First-principles data

## Si–N bond cleavage by HF together with H3O⁺ in the silicon nitride cluster model Si(OH)F2-NHSiH3 in aqueous solution, 1 M pre-complexed etchant, +3 explicit H2O, associative route, alternative to the lowest route found
ωB97M-V/SMD//B3LYP-D4 results
remark: this method missed its lab check; rough, as a constrained structure stands in for a saddle; ωB97M-V's Si-N barriers are far below those from measured etch rates
Gibbs free energy barrier at 25 °C (largest rise from the reactants or any preceding minimum): 48.0 kJ/mol

## the aqueous oxidation of the Si-Si bond of Si(OH)-Si at a corner of a ten-atom cage cut from silicon and capped with H, as on a (111) face (a cluster model of silicon) by peracetic acid, 3 further explicit waters, etchant at 1 mol/L, multistep oxidation
ωB97M-V/SMD//B3LYP-D4 results
remark: this method missed its lab check
Gibbs free energy barrier at 25 °C (largest rise from the reactants or any preceding minimum): 88.8 kJ/mol
base-10 logarithm of the per-bond Eyring rate in s⁻¹ at 25 °C and an etchant concentration of 1 mol L⁻¹: -2.8
decimal logarithm of the second-order Eyring rate coefficient per bond in dm³ mol⁻¹ s⁻¹ at 25 °C and infinite dilution: -2.8

## aqueous reaction of [BF3-F]⁻ with H3O⁺ that splits the B-F bond by acid hydrolysis, direct mechanism with no adduct intermediate, 3 additional explicit waters, etchant concentration 1 mol/L
ωB97M-V/SMD//B3LYP-D4 results
remark: this method missed its lab check
Gibbs free energy barrier at 25 °C (largest rise from the reactants or any preceding minimum): 119.3 kJ/mol
base-10 logarithm of the per-bond Eyring rate in s⁻¹ at 25 °C and an etchant concentration of 1 mol L⁻¹: -8.1
decimal logarithm of the second-order Eyring rate coefficient per bond in dm³ mol⁻¹ s⁻¹ at 25 °C and infinite dilution: -8.1

## the aqueous cleavage of the P-O bond of PO(OH)2-OPO(OH)2 (a cluster model of phosphosilicate glass) by F⁻, 3 further explicit waters, etchant at 1 mol/L, associative path
LC-ωPBE-D3(BJ)/SMD//B3LYP-D4 results
remark: this method missed its lab check
Gibbs free energy barrier at 25 °C (largest rise from the reactants or any preceding minimum): 83.8 kJ/mol
base-10 logarithm of the per-bond Eyring rate in s⁻¹ at 25 °C and an etchant concentration of 1 mol L⁻¹: -1.9

## Si-F cleavage by NH3(aq) in SiF3-F, with 3 extra explicit water molecules and 1 M etchant, via an associative route
ωB97M-V/C-PCM//B3LYP-D4 results
remark: this method missed its lab check
Gibbs free energy barrier at 25 °C (largest rise from the reactants or any preceding minimum): 80.4 kJ/mol
base-10 logarithm of the per-bond Eyring rate in s⁻¹ at 25 °C and an etchant concentration of 1 mol L⁻¹: -1.3

## aqueous cleavage of the Sb-O bond of Sb(OH)2-OSb(OH)2 (a cluster model of the native oxide of a III-V compound of Sb) by acid hydrolysis with H3O⁺, with 3 extra explicit water molecules and 1 M etchant, via an associative route
LC-ωPBE-D3(BJ)/SMD//B3LYP-D4 results
remark: this method missed its lab check; probably too high, as the hydronium must stay beside the bond
Gibbs free energy barrier at 25 °C (largest rise from the reactants or any preceding minimum): 24.4 kJ/mol
base-10 logarithm of the per-bond Eyring rate in s⁻¹ at 25 °C and an etchant concentration of 1 mol L⁻¹: 8.5

## reaction Si(OH)3-SiH3 + H2O (Si-Si cleavage, aqueous, Si cluster model), competing associative path, not the lowest found, 4 extra explicit waters, pure water
DLPNO-CCSD(T)/CBS//B3LYP-D4 plus ωB97M-V/SMD solvation results
remark: this method missed its lab check
Gibbs free energy barrier at 25 °C (largest rise from the reactants or any preceding minimum): 109.7 kJ/mol

## aqueous-phase scission of the Si-O linkage by HF in the Si(CH3)2(OH)-OSiH3 cluster representing a low-κ SiCOH dielectric, 3 additional explicit water molecules, 1 M etchant, associative pathway, not the lowest path found
LC-ωPBE-D3(BJ)/SMD//B3LYP-D4 results
remark: this method missed its lab check
Gibbs free energy barrier at 25 °C (largest rise from the reactants or any preceding minimum): 84.9 kJ/mol

## aqueous cleavage of the Si-O bond of Si(OH)-O at a corner of the cube Si8O12, whose other corners bear H (a cluster model of SiO2) by water, neat H₂O, associative path, 3 added explicit H₂O
ωB97M-V/SMD//B3LYP-D4 results
remark: this method missed its lab check
Gibbs free energy barrier at 25 °C (largest rise from the reactants or any preceding minimum): 97.9 kJ/mol
per-bond log10 TST rate (rate in s⁻¹) in water alone at T = 25 °C: -4.4

## splitting of the B–O bond of B(OH)2-OSi(OH)3 (a molecular model of borosilicate glass) on reaction with H3PO4 in water, with 3 extra explicit water molecules and 1 M etchant, via an associative route
ωB97M-V/SMD//B3LYP-D4 results
remark: this method missed its lab check
Gibbs free energy barrier at 25 °C (largest rise from the reactants or any preceding minimum): 51.5 kJ/mol
base-10 logarithm of the per-bond Eyring rate in s⁻¹ at 25 °C and an etchant concentration of 1 mol L⁻¹: 3.8
decimal logarithm of the second-order Eyring rate coefficient per bond in dm³ mol⁻¹ s⁻¹ at 25 °C and infinite dilution: 3.8

## the aqueous cleavage of the Si-C bond of Si(OH)3-CH2SiH3 (a cluster model of SiC or SiCO) by F⁻, no further explicit waters, etchant at 1 mol/L, associative path
DLPNO-CCSD(T)/CBS//B3LYP-D4 plus ωB97M-V/SMD solvation results
remark: this method missed its lab check; B3LYP-D4 and ωB97M-V disagree, so the saddle may be misplaced; with so few waters the separated reactants lie too high, so the etchant seems too reactive
Gibbs free energy barrier at 25 °C (largest rise from the reactants or any preceding minimum): 81.6 kJ/mol
base-10 logarithm of the per-bond Eyring rate in s⁻¹ at 25 °C and an etchant concentration of 1 mol L⁻¹: -1.5

## the aqueous oxidation of the Si-H bond of Si-H on the dimer of a nine-atom cage cut from Si(100) and capped with H (a cluster model of silicon) by peracetic acid, 3 further explicit waters, etchant at 1 mol/L, one-step oxidation
r2SCAN-D4/SMD//B3LYP-D4 results
remark: this method missed its lab check; B3LYP-D4 and ωB97M-V disagree, so the saddle may be misplaced
Gibbs free energy barrier at 25 °C (largest rise from the reactants or any preceding minimum): 71.2 kJ/mol
base-10 logarithm of the per-bond Eyring rate in s⁻¹ at 25 °C and an etchant concentration of 1 mol L⁻¹: 0.3

## F⁻ attack on a SiH2F-GeH3 cluster representing SiGe with Si–Ge bond rupture in aqueous medium, with 3 extra explicit water molecules and 1 M etchant, via an associative route
LC-ωPBE-D3(BJ)/SMD//B3LYP-D4 results
remark: this method missed its lab check; ωB97M-V's barriers for Ge and SiGe are far above those from measured etch rates
Gibbs free energy barrier at 25 °C (largest rise from the reactants or any preceding minimum): 72.0 kJ/mol
base-10 logarithm of the per-bond Eyring rate in s⁻¹ at 25 °C and an etchant concentration of 1 mol L⁻¹: 0.2

## hydrolysis of the Si–N bond in the silicon nitride cluster model Si(NH2)2(OH)-NH2 by water in aqueous solution, neat H₂O, associative path, 3 added explicit H₂O
r2SCAN-D4/SMD//B3LYP-D4 results
remark: this method missed its lab check; ωB97M-V's Si-N barriers are far below those from measured etch rates
Gibbs free energy barrier at 25 °C (largest rise from the reactants or any preceding minimum): 39.0 kJ/mol
per-bond log10 TST rate (rate in s⁻¹) in water alone at T = 25 °C: 6.0

## the aqueous cleavage of the Si-H bond of Si(GeH3)(SiH3)2-H (a cluster model of SiGe) by HF2⁻, 3 further explicit waters, etchant at 1 mol/L, direct path with no adduct
ωB97M-V/C-PCM//B3LYP-D4 results
remark: this method missed its lab check
Gibbs free energy barrier at 25 °C (largest rise from the reactants or any preceding minimum): 97.9 kJ/mol
base-10 logarithm of the per-bond Eyring rate in s⁻¹ at 25 °C and an etchant concentration of 1 mol L⁻¹: -4.4

## the aqueous cleavage of the Si-H bond of Si(SiH3)(OH)2-H (a cluster model of silicon) by water, 3 further explicit waters, in pure water, associative path
PBE0-D3(BJ)/SMD//B3LYP-D4 results
remark: this method missed its lab check
Gibbs free energy barrier at 25 °C (largest rise from the reactants or any preceding minimum): 83.3 kJ/mol
per-bond log10 TST rate (rate in s⁻¹) in water alone at T = 25 °C: -1.8

## GeH(GeH3)2-H + HO2⁻ reaction (aqueous Ge–H oxidation, Ge cluster model), concerted oxidation with 4 additional explicit waters, etchant concentration 1 mol L⁻¹
PBE0-D3(BJ)/SMD//B3LYP-D4 results
remark: this method missed its lab check; B3LYP-D4 and ωB97M-V disagree, so the saddle may be misplaced; ωB97M-V's barriers for Ge and SiGe are far above those from measured etch rates
Gibbs free energy barrier at 25 °C (largest rise from the reactants or any preceding minimum): 104.5 kJ/mol
base-10 logarithm of the per-bond Eyring rate in s⁻¹ at 25 °C and an etchant concentration of 1 mol L⁻¹: -5.5

## oxidation of the Si-Si bond in the silicon cluster model SiH2(SiH3)-SiH3 by H2O2 in aqueous solution, 3 further explicit waters, etchant at 1 mol/L, a second alternative to the lowest path found, one-step oxidation
ωB97M-V/C-PCM//B3LYP-D4 results
remark: this method missed its lab check
Gibbs free energy barrier at 25 °C (largest rise from the reactants or any preceding minimum): 147.8 kJ/mol

## aqueous oxidation of the Si-H bond of SiH-H on an edge of a ten-atom cage cut from silicon and capped with H, as on a (100) face (a cluster model of silicon) by peracetic acid, with 3 extra explicit solvent waters and 1 molar etchant, an alternative (concerted oxidation) to the lowest-lying pathway found
r2SCAN-D4/SMD//B3LYP-D4 results
remark: this method missed its lab check
Gibbs free energy barrier at 25 °C (largest rise from the reactants or any preceding minimum): 74.6 kJ/mol

## the aqueous cleavage of the In-P bond of In(OH)2(H2O)-PH2 (a cluster model of InP) by water, 2 further explicit waters, in pure water, hydrolysis
ωB97M-V/SMD//B3LYP-D4 results
remark: this method missed its lab check; the metal has fewer neighbors than in many solids, so may react far more easily than its film; the metal may hold too few waters; ωB97M-V's barriers on metals are below measured ones
Gibbs free energy barrier at 25 °C (largest rise from the reactants or any preceding minimum): 95.0 kJ/mol
per-bond log10 TST rate (rate in s⁻¹) in water alone at T = 25 °C: -3.9

## the aqueous cleavage of the Si-O bond of Si(OH)3-OHf(OH)3 (a cluster model of a silicate of Hf) by water, 3 further explicit waters, in pure water, associative path
PBE0-D3(BJ)/SMD//B3LYP-D4 results
remark: this method missed its lab check; the metal has fewer neighbors than in many solids, so may react far more easily than its film; the metal may hold too few waters; forms with a further bridge, which can be much lower, were left out
Gibbs free energy barrier at 25 °C (largest rise from the reactants or any preceding minimum): 76.6 kJ/mol
per-bond log10 TST rate (rate in s⁻¹) in water alone at T = 25 °C: -0.6

## combined attack of HF and H3O⁺ on a Si(CH2SiH3)(OH)2-NHSiH3 cluster representing SiCN with Si–N bond rupture in aqueous medium, 1 M pre-complexed etchant, +3 explicit H2O, associative route
ωB97M-V/C-PCM//B3LYP-D4 results
remark: this method missed its lab check; ωB97M-V's Si-N barriers are far below those from measured etch rates
Gibbs free energy barrier at 25 °C (largest rise from the reactants or any preceding minimum): 16.9 kJ/mol
log10 of the reaction rate per bond in 1/s from the Eyring equation at 25 °C with the preassociated etchant complex at 1 M: 9.8

## the aqueous cleavage of the Si-O bond of Si(CH2Cl)(OH)2-OSiH3 (a cluster model of a low-k film or a silane's monolayer) by H3PO4, 3 further explicit waters, etchant at 1 mol/L, associative path
ωB97M-V/SMD//B3LYP-D4 results
remark: this method missed its lab check
Gibbs free energy barrier at 25 °C (largest rise from the reactants or any preceding minimum): 82.0 kJ/mol
base-10 logarithm of the per-bond Eyring rate in s⁻¹ at 25 °C and an etchant concentration of 1 mol L⁻¹: -1.6
decimal logarithm of the second-order Eyring rate coefficient per bond in dm³ mol⁻¹ s⁻¹ at 25 °C and infinite dilution: -1.6

## aqueous oxidation of the Si-Si bond of Si(OSiH3)(SiH3)2-SiH3 (a cluster model of silicon under its native oxide) by peracetic acid, stepwise oxidation mechanism, 3 additional explicit waters, etchant concentration 1 mol/L
r2SCAN-D4/SMD//B3LYP-D4 results
remark: this method missed its lab check
Gibbs free energy barrier at 25 °C (largest rise from the reactants or any preceding minimum): 62.4 kJ/mol
base-10 logarithm of the per-bond Eyring rate in s⁻¹ at 25 °C and an etchant concentration of 1 mol L⁻¹: 1.9

## aqueous cleavage of the Si-Ge bond of Si(OSiH3)3-GeH3 (a cluster model of SiGe under its native oxide) by water, pure water, 3 explicit water molecules added, direct adduct-free alternative to the lowest pathway identified
ωB97M-V/C-PCM//B3LYP-D4 results
remark: this method missed its lab check; ωB97M-V's barriers for Ge and SiGe are far above those from measured etch rates
Gibbs free energy barrier at 25 °C (largest rise from the reactants or any preceding minimum): 102.3 kJ/mol

## aqueous Si–N bond cleavage in Si(NH2)2(OH)-NHSiH3 (Si3N4 cluster model) by H2O with the assistance of H2SO4, 1 M pre-complexed etchant, +3 explicit H2O, associative route, alternative to the lowest route found
r2SCAN-D4/SMD//B3LYP-D4 results
remark: this method missed its lab check; ωB97M-V's Si-N barriers are far below those from measured etch rates
Gibbs free energy barrier at 25 °C (largest rise from the reactants or any preceding minimum): 43.3 kJ/mol

## aqueous Ta–N bond cleavage by HF and H3O⁺ in the TaO(OH)2-NHTaO(OH)2 cluster model of an oxidized tantalum nitride surface, pathway with the new ligand coordinating to the metal first, 3 additional explicit waters, preformed etchant complex at 1 mol/L
r2SCAN-D4/SMD//B3LYP-D4 results
remark: this method missed its lab check; the metal has fewer neighbors than in many solids, so may react far more easily than its film; the metal may hold too few waters; ωB97M-V's barriers on metals are below measured ones; forms with a further bridge, which can be much lower, were left out
Gibbs free energy barrier at 25 °C (largest rise from the reactants or any preceding minimum): 51.3 kJ/mol
log10 of the reaction rate per bond in 1/s from the Eyring equation at 25 °C with the preassociated etchant complex at 1 M: 3.8

## aqueous oxidation of the Si-H bond of Si-H at a corner of a ten-atom cage cut from silicon and capped with H, as on a (111) face (a cluster model of silicon) by H2O2, with 3 extra explicit solvent waters and 1 molar etchant, an alternative (concerted oxidation) to the lowest-lying pathway found
ωB97M-V/C-PCM//B3LYP-D4 results
remark: this method missed its lab check; probably too high, as this functional overestimates saddles with a long O-O bond
Gibbs free energy barrier at 25 °C (largest rise from the reactants or any preceding minimum): 177.1 kJ/mol

## oxidation of the Si-Si bond in the silicon cluster model SiH2(OH)-SiH3 by H2O2 in aqueous solution, stepwise oxidation mechanism, 3 additional explicit waters, etchant concentration 1 mol/L
r2SCAN-D4/SMD//B3LYP-D4 results
remark: this method missed its lab check
Gibbs free energy barrier at 25 °C (largest rise from the reactants or any preceding minimum): 58.1 kJ/mol
base-10 logarithm of the per-bond Eyring rate in s⁻¹ at 25 °C and an etchant concentration of 1 mol L⁻¹: 2.6

## P–O bond cleavage by H2O in the PSG cluster model PO(OH)2-OSi(OH)3 in aqueous solution, neat H₂O, associative path, 3 added explicit H₂O
r2SCAN-D4/SMD//B3LYP-D4 results
remark: this method missed its lab check
Gibbs free energy barrier at 25 °C (largest rise from the reactants or any preceding minimum): 133.3 kJ/mol
per-bond log10 TST rate (rate in s⁻¹) in water alone at T = 25 °C: -10.6

## the aqueous cleavage of the Si-C bond of Si(OH)3-CH2SiH3 (a cluster model of SiC or SiCO) by two HF, 3 further explicit waters, etchant at 1 mol/L, its parts already together, a second alternative to the lowest path found, direct path with no adduct
PBE0-D3(BJ)/SMD//B3LYP-D4 results
remark: this method missed its lab check
Gibbs free energy barrier at 25 °C (largest rise from the reactants or any preceding minimum): 155.3 kJ/mol

## aqueous SiF3-OSi(OH)F2 + H3PO4 reaction (Si–O cleavage, SiO2 cluster model), with 3 extra explicit water molecules and 1 M etchant, via an associative route
ωB97M-V/C-PCM//B3LYP-D4 results
remark: this method missed its lab check
Gibbs free energy barrier at 25 °C (largest rise from the reactants or any preceding minimum): 51.6 kJ/mol
base-10 logarithm of the per-bond Eyring rate in s⁻¹ at 25 °C and an etchant concentration of 1 mol L⁻¹: 3.8